Computed values

With LDA, we obtain for wurtzite GaP (P63mc) a formation energy per atom of -0.4 eV per atom. Experimentally, GaP (sphalerite, F-43m) has a formation enthalpy of -24.4 kcal/mol (298 K, dissociation pressure).
Calculations on AlScCl₆ (C2) with rVV10 (remark: doubtful) yield a conduction-band effective mass of 2.62 mₑ.
With revPBE0, we obtain for SnSi₅ (I4̄m2) a calculated bandgap energy of 1.6 eV.
With SCAN0, we obtain for HgZn5S4Te2 (R3) (+1.5% shear strain between [11-20] and [0001]) a calculated bandgap energy of 2.3 eV.